Calculated properties

Q: What does optB88-vdW//rev-vdW-DF2 give for the reaction Ru(cod)(CO)3* → Ru(cyclo[CCH2CH2CHCHCH2CH2CH])(CO)3* + H* on Ru(0001) precovered with 7.5 O per nm² (1.59 nm² cell, cod: 1,5-cyclooctadiene) (remark: the same calculation in rev-vdW-DF2 missed its lab check on clean surfaces' barriers)?
A: The transition-state energy relative to the gas-phase reactant is -1.99 eV and the ΔΔE_TS (covered − clean, each vs. gas phase) is 1.44 eV.